DFT results

1. WMoO6 (R3m, rhombohedral), (0001) biaxial strain, ε = -1%: HSE06 (remark: doubtful) hole effective mass m_h* harmonically averaged over directions 1.581 m0
2. RbBrI6 (R-3m, rhombohedral): LDA hole effective mass m_h* harmonically averaged over directions 1.413 m0
3. As2S2Se (R-3m), +1.5% biaxial strain in the (0001) plane, other dimensions held: r²SCAN hole effective mass m_h* harmonically averaged over directions 0.656 m0
4. scheelite-type YVO4, ε_[001] = -4.5%, uniaxial: TM (remark: doubtful) hole effective mass m_h* harmonically averaged over directions 2.185 m0
5. C2N2S2Se (Pnma, orthorhombic), (001) biaxial strain, ε = +3.6%: r²SCAN+D3(BJ) hole effective mass m_h* harmonically averaged over directions 2.587 m0, strain energy per atom 2.676 meV per atom, mean biaxial stress (tension positive) 0.614 GPa
6. InAl2As3 (Imm2), +2% uniaxial strain along [001], other dimensions held: PBEsol hole effective mass m_h* harmonically averaged over directions 0.152 m0, strain energy per atom 2.900 meV per atom, stress along the uniaxial loading direction (positive for tension) 1.905 GPa
7. C6H6N2O2Te (P-1, triclinic), (001) biaxial strain, ε_∥ = +2%, ε_⊥ = 0: r²SCAN+D3(BJ) hole effective mass m_h* harmonically averaged over directions 2.432 m0
8. TlRbSn2O3 (R-3m, rhombohedral): rSCAN hole effective mass m_h* harmonically averaged over directions 0.295 m0
9. Xe (P63/mmc, hexagonal), at 1.5 GPa: LDA hole effective mass m_h* harmonically averaged over directions 0.893 m0
10. ScZn3AlO6 (R3m, rhombohedral): PBEsol hole effective mass m_h* harmonically averaged over directions 1.083 m0
11. C8H6N2O2Se4 (P-1, triclinic), (100) biaxial strain, ε = -0.8%: mTASK hole effective mass m_h* harmonically averaged over directions 0.644 m0
12. Rb2AgTlF6 (C2/m, monoclinic), ε_[100] = +2%, uniaxial: r²SCAN (remark: doubtful) hole effective mass m_h* harmonically averaged over directions 1.825 m0